Computed values

the dissociation of an isolated TeF₆ molecule into TeF₅ and F⁻ upon capture of a free electron was studied in r²SCAN-D4//ωB97X-D3(BJ) (remark: not checked against measurements), where its thermochemical onset at 0 K equals 0.87 eV.
the gas-phase dissociative electron attachment e⁻ + tBu → Me2C=CH2 + H⁻ (parent molecule: tert-butyl radical) was studied in r²SCAN-D4//ωB97X-D3(BJ) (remark: not checked against measurements), where its thermochemical onset at 0 K equals 1.07 eV.
O atom elimination from POCl₂ upon gas-phase electron capture to leave the PCl₂⁻ anion was studied in PBE0-D3(BJ)//ωB97X-D3(BJ) (remark: not checked against measurements), where its thermochemical onset at 0 K equals 3.29 eV.
Within PBE0-D3(BJ)//ωB97X-D3(BJ), the gas-phase ion-pair formation e⁻ + Ir(acac)(chd) → Ir(chd)⁺ + acac⁻ + e⁻ (acac: acetylacetonato, chd: 1,3-cyclohexadiene) (remark: not checked against measurements) is found to have a thermochemical onset at 0 K of 8.48 eV.
the gas-phase ion-pair formation e⁻ + AlMe2(CF3) → AlMe2⁺ + CF3⁻ + e⁻ was studied in PBE0-D3(BJ)//ωB97X-D3(BJ) (remark: not checked against measurements), where its thermochemical onset at 0 K equals 8.01 eV.
Within ωB97M-V//ωB97X-D3(BJ), the gas-phase dissociative ionization e⁻ + SbEt3 → SbEt2⁺ + C2H5 + 2 e⁻ (remark: not checked against measurements) is found to have a thermochemical onset at 0 K of 9.60 eV.
the gas-phase dissociative ionization e⁻ + SnH3(tBu) → SnH3⁺ + tBu + 2 e⁻ was studied in PBE0-D3(BJ)//ωB97X-D3(BJ) (remark: not checked against measurements), where its thermochemical onset at 0 K equals 9.97 eV.
Within B2GP-PLYP-D3(BJ)//ωB97X-D3(BJ), the gas-phase dissociative electron attachment e⁻ + c-C4F6 → C4F5 (SMILES F[C]1C(F)=C(F)C1(F)F) + F⁻ (parent molecule: hexafluorocyclobutene) (remark: not checked against measurements) is found to have a thermochemical onset at 0 K of 1.56 eV.
Within CCSD(T)//ωB97X-D3(BJ), the dissociation of an isolated HSCH₂CH₂SH molecule into HSCH₂CH₂S and H⁻ upon capture of a free electron (parent molecule: 1,2-ethanedithiol) (remark: not checked against measurements) is found to have a thermochemical onset at 0 K of 2.96 eV.
Within r²SCAN-D4//ωB97X-D3(BJ), the gas-phase dissociative electron attachment e⁻ + GeMe3(OAc) → GeMe3⁻ + OAc (remark: not checked against measurements) is found to have a thermochemical onset at 0 K of 2.91 eV.
the gas-phase dissociative ionization e⁻ + SnH2(OMe2) → SnH(OMe2)⁺ + H + 2 e⁻ was studied in CCSD(T)//ωB97X-D3(BJ) (remark: not checked against measurements), where its thermochemical onset at 0 K equals 8.71 eV.
Within r²SCAN-D4//ωB97X-D3(BJ), the gas-phase dissociative ionization e⁻ + SiMe3(CH2Ph) → SiMe3 + CH2Ph⁺ + 2 e⁻ (remark: not checked against measurements) is found to have a thermochemical onset at 0 K of 10.44 eV.